DFT results

* RuAl(110) [Pm-3m] with a LaAlO3(11-20) [R-3c] (distorted by relaxation) overlayer: r2SCAN+rVV10 (remark: an idealized interface; this method failed its lab check) inverse interface capacitance (electronic response only) -0.6 m²/F, additional equivalent oxide thickness (EOT) with clamped ions -0.2 angstrom
* Sr3GaN3(10-11) [P63/m] with a Ba4As2O(110) [I4/mmm] overlayer: r2SCAN+rVV10 work of separation 1.28 J/m^2, shortest nearest-neighbor distance across the interface 2.58 angstrom, interfacial dipole shift 0.29 eV
* Li2O(111) covered by CuAu(101): r2SCAN+rVV10 with HSE06 band edges Schottky barrier to the conduction band 5.19 eV
* WSi2 on Si(111), with segregated Pt: r2SCAN with HSE06 band edges (remark: this method failed its lab check) Schottky barrier to the conduction band 0.79 eV, Schottky barrier to the valence band 0.33 eV
* junction between InAlP (In content 18.75%) and AlAsP (P content 56.25%), pseudomorphic on GaP0.75Sb0.25(110): HSE06 with spin–orbit coupling conduction band lineup (second layer measured from the first layer) -0.038 eV, valence band lineup (first layer measured from the second layer) -0.123 eV, calculated band gap E_g of the first layer 2.197 eV, calculated band gap E_g of the second layer 2.035 eV
* HfGa2 on ZnS(001): DFT (r2SCAN) interface energy E_int -0.01 J/m^2
* AlF3(01-12) [R-3c]/Ca2Sn(100) [Pnma] heterojunction: r2SCAN+rVV10 with HSE06 band edges valence band lineup (film measured from the substrate) -10.120 eV, conduction band lineup (film measured from the substrate) 0.25 eV
* 4H-SiC/a-PTaO5 interface: r2SCAN with hybrid band edges (remark: a learned potential made the glass) valence band discontinuity (barrier for holes from the semiconductor into the insulator) 1.796 eV
* junction between Cd0.25Mg0.75S0.625Se0.375 and Cd0.1875Mg0.8125S0.125Se0.875, pseudomorphic on InP(001): HSE06 with spin–orbit coupling conduction band lineup (second layer measured from the first layer) 0.055 eV, valence band lineup (first layer measured from the second layer) -0.141 eV, calculated band gap E_g of the first layer 3.150 eV, calculated band gap E_g of the second layer 3.064 eV
* WTe2/TiNBr van der Waals heterostructure: r2SCAN+rVV10 with HSE06 band edges (remark: unreliable, as it has next to no gap) conduction band lineup (top layer measured from the bottom layer) 0.574 eV
* BaAgSb(0001) [P63/mmc]/SiO2(101) [P41212] heterojunction: r2SCAN+rVV10 with HSE06 band edges valence band lineup (film measured from the substrate) 4.85 eV, conduction band lineup (film measured from the substrate) -2.35 eV
* a-HfO2 with an Al3Mn metal gate: DFT (r2SCAN) (remark: a learned potential made the glass) work function of the separated electrode 4.163 eV, rigid work of separation 1.808 J/m^2
* Ge_Ga at the InAs/GaSb(001) interface, 1.33×10¹⁴ cm⁻²: DFT (r2SCAN) energy at the Ga site in bulk GaSb relative to the main interface site 0.02 eV, ΔE vs. main interface site (Ga site, GaSb atomic layer 8) 0.02 eV, energy to move the impurity from the main interface site to the Ga site in the fourth atomic layer of GaSb 0.02 eV, energy for Ga-site substitution in the second GaSb atomic layer with respect to the main interfacial site 0.00 eV
* ZrS3(001) [P21/m]/FeAs2(010) [Pnnm] heterojunction: r2SCAN+rVV10 with HSE06 band edges valence band lineup (film measured from the substrate) -0.84 eV, conduction band lineup (film measured from the substrate) -0.20 eV
* a-Al2O3 with a BaNb metal gate: DFT (r2SCAN) (remark: a learned potential made the glass; this method failed a lab check: effective work function on HfO₂) effective work function of the metal on the dielectric 3.203 eV
* ZrSe2 on PtSeTe: r2SCAN+rVV10 (remark: unreliable, as it has next to no gap) binding energy per unit area 14.76 meV/Å², interlayer spacing 3.572 angstrom, dipole-induced potential step at the interface 0.258 eV
* ScN(001) covered by W(110): r2SCAN+rVV10 interfacial separation 2.28 angstrom
* AlInP2(100) [P-4m2] [zincblende (110)] with a GaP(110) [F-43m] overlayer: r2SCAN+rVV10 work of separation 2.10 J/m^2, distance between the closest film and substrate atoms 2.37 angstrom, potential step due to the interface dipole 0.05 eV
* PtBi on GaN(10-10): r2SCAN with HSE06 band edges (remark: this method failed its lab check) Schottky barrier to the conduction band 1.36 eV, Schottky barrier to the valence band 1.79 eV
* WSTe on MoSeS: r2SCAN+rVV10 with HSE06 band edges (remark: unreliable, as it has next to no gap; this method failed a lab check: barrier for holes) valence band lineup (bottom layer measured from the top layer) -1.426 eV
* Pca21 ZrO2(100) on Fm-3m Ni(100): r2SCAN+rVV10 (remark: this method missed its lab check) film's out-of-plane static permittivity 20.9
* a-HfSiO4 with an OsZr metal gate: DFT (r2SCAN) (remark: a learned potential made the glass) work function of the separated electrode 3.134 eV, rigid work of separation 2.258 J/m^2
* SrCu2O2(100) [I41/amd] with a Ti2AlC(0001) [P63/mmc] overlayer: r2SCAN+rVV10 (remark: this method failed a lab check: work of separation) work of separation 3.61 J/m^2
* 1L-ZrS2/W(110) interface: r2SCAN+rVV10 with HSE06 band edges (remark: the sheet didn't stay whole; this method failed a lab check: a barrier's change between two contacts, against spectra) Schottky barrier to the conduction band 0.571 eV, Schottky barrier to the valence band 1.415 eV